{"compound": "Sc3Cu4Ge4", "space_group": "Immm", "system": "(110) surface", "method": "r2SCAN", "r²SCAN adsorption energy E_ads of molecularly adsorbed NH₃ [eV]": -1.22}
{"compound": "CuTiGe₂(112)", "space_group": "P4/nmm", "method": "r2SCAN", "r²SCAN adsorption energy E_ads of molecularly adsorbed NH₃ [eV]": -1.22}
{"compound": "Cu₂LuSi₂(103)", "space_group": "I4/mmm", "method": "r2SCAN", "r²SCAN adsorption energy E_ads of molecularly adsorbed NH₃ [eV]": -1.13}